Q: What does harmonic transition-state theory on optB88-vdW//rev-vdW-DF2 give for the reaction CH3CH(CH3)OH* → CH3CH(CH2)OH* + H* on Mo(110) precovered with 1.7 PhEt per nm² (1.75 nm² cell, PhEt: ethylbenzene) (remark: the same calculation in rev-vdW-DF2 missed its lab check on clean surfaces' barriers; the search may have missed a lower arrangement of the layer; may be too fast, as any rise to the separated fragments isn't counted)?
A: The log10 kf(200 °C) in s⁻¹ is 5.0, the log10 kf(300 °C) in s⁻¹ is 6.4 and the log10 kf(400 °C) in s⁻¹ is 7.3.

Q: What does harmonic transition-state theory on optB88-vdW//rev-vdW-DF2 give for the reaction Ru(cymene)(chd)* → Ru(cyclo[CH2CHCHCHCHCH])(cymene)* + H* on Ru(0001) precovered with 5.7 CO per nm² (1.59 nm² cell, chd: 1,3-cyclohexadiene, cymene: p-cymene) (remark: the same calculation in rev-vdW-DF2 missed its lab check on clean surfaces' barriers; may be too fast, as any rise to the separated fragments isn't counted)?
A: The log10 kf(200 °C) in s⁻¹ is 6.4, the log10 kf(300 °C) in s⁻¹ is 7.6 and the log10 kf(400 °C) in s⁻¹ is 8.5.

Task: estimate the harmonic transition-state theory on optB88-vdW//rev-vdW-DF2 result for the step Ir(acac)3* → Ir(CH₃C(O)CC(CH₃)O)(acac)2* + H* on the (211) face of iridium precovered by 1.1 acetylacetonate adsorbates per nm² (1.82 nm² cell, acac: acetylacetonate) (remark: the same calculation in rev-vdW-DF2 missed its lab check on clean surfaces' barriers; may be too fast, as any rise to the separated fragments isn't counted).
Answer: log10 kf(200 °C) in s⁻¹ 4.1, log10 kf(300 °C) in s⁻¹ 5.7 and log10 kf(400 °C) in s⁻¹ 6.9

Q: What does harmonic transition-state theory on r2SCAN+rVV10//rev-vdW-DF2 give for CH₃OH* → CH₂OH* + H* on Rh(111) already carrying 3.0 × 10¹⁴ PF₃/cm² (surface cell area 1.01 nm²) (remark: the same calculation in rev-vdW-DF2 missed its lab check on clean surfaces' barriers; the slab's lower magnetic state isn't used)?
A: The log10 kf(200 °C) in s⁻¹ is 7.0, the log10 kf(300 °C) in s⁻¹ is 8.0, the log10 kf(400 °C) in s⁻¹ is 8.7 and the log10 kb (s⁻¹ per site, unit coverages) at 300 °C is 6.0.

Task: estimate the harmonic transition-state theory on RPBE//rev-vdW-DF2 result for the reaction CoCp(CO)2* → Co(CO)2* + (Cp)* on Si-terminated CoSi2(111) precovered with 5.4 CH3 per nm² (surface cell area 1.49 nm²) (remark: the surface itself rearranges; may be too fast, as any rise to the separated fragments isn't counted; DFT didn't follow the whole path; the reactant is unbound in this method, so this means little).
Answer: log10 kf(200 °C) in s⁻¹ 12.6, log10 kf(300 °C) in s⁻¹ 12.9 and log10 kf(400 °C) in s⁻¹ 13.1